CuSiB6 (space group Aea2) | DD-r2SCANH with spin-orbit coupling | DD-r²SCANH Eg(min. direct) − Eg(fundamental) 0.49 eV
sodium chromium hafnium telluride (NaCrHfTe4) (space group Cm) | DFT (r2SCAN) | maximum local magnetic moment 3.19 μB | spontaneous magnetization 0.00 T | min(E_non-FM) − EFM -9 meV per magnetic atom
BePO3F (space group P222_1) | r2SCAN+rVV10 | ΔEf -2.78 eV atom⁻¹
lithium beryllium hydride (LiBeH3) (space group P-1) | DD-RSH-CAM | calculated band-gap energy 7.60 eV
CsBr2F (space group P2_1/m) | r2SCAN+rVV10 | bulk elastic modulus 13 GPa
BaSiH2 (space group P2_1/m) | hybrid DFT (HSE06) | volume 18.1 Å^3/atom
potassium manganese chromium selenide (K2MnCrSe4) (space group I-4) | DFT (PBE) | volume 30.0 Å^3/atom
rocksaline MgWN2 | hybrid DFT (HSE06) | calculated band-gap energy 1.61 eV
rubidium silver arsenide (RbAg4As2) (space group R-3m) | DFT (r2SCAN) | density 6.79 g/cc | decomposition energy (negative if stable) 73 meV atom⁻¹ | cohesive energy per atom 2.71 eV atom⁻¹ | density of states at the Fermi energy 0.26 per eV per atom
barium cuprate (space group Cmcm) | hybrid DFT (HSE06) | calculated band-gap energy 3.12 eV
titanium platinum gold nitride (Ti6PtAuN2) (space group Fm-3m) | DFT (r2SCAN) | volume 13.7 Å^3/atom
potassium lanthanum cobalt phosphide (KLaCo4P4) (space group P4/mmm) | DFT (r2SCAN) (remark: the magnetic order is undecided) | min(E_non-FM) − EFM 0.0 meV per magnetic atom
potassium calcium antimonide (KCaSb) (space group Pnma) | r2SCANh | volume 36.1 Å^3/atom
K2TlVSe4 (space group I-42m) | r2SCAN+rVV10 | volume 29.5 Å^3/atom
lithium thorium iron hydride (LiThFeH5) (space group P-4m2) | hybrid DFT (HSE06) | calculated smallest direct gap 1.10 eV
Li4SbS2Br3 (space group P2_1/m), compare: mixture | PBE against the same mixture | PBE decomposition energy Ed (compound minus competing-phase mixture) 19 meV atom⁻¹
intermetallic EuMg2Pd (space group Cmcm) | DFT (r2SCAN) | bulk elastic modulus 45 GPa
intermetallic Sr12Ni2Sn3 (space group I4/mmm) | DFT (r2SCAN) | total magnetic moment per atom 0.02 μ_B/atom
iron tetrafluoride (space group P2_12_12) | r2SCAN+U | min(E_non-FM) − EFM -4 meV per magnetic atom
YHfN2F (space group Pna2_1) | hybrid DFT (HSE06) | calculated band-gap energy 3.56 eV
barium copper sulfide (BaCu2S2) (space group P-3m1) | DFT (r2SCAN) | calculated band-gap energy 1.14 eV; vs experimental value: BaCu2S2 (α, Pnma): band gap = 2.3 eV
cobalt iron chromium oxide (CoFeCrO4) (space group Imma) | DFT (r2SCAN) | volume 10.2 Å^3/atom
YMn3O6 (space group Pban) | DFT (r2SCAN) | calculated band-gap energy 0.65 eV
cobalt chromium iodide (Co3CrI8) (space group C2/m) | r2SCAN+U+rVV10 | volume 31.8 Å^3/atom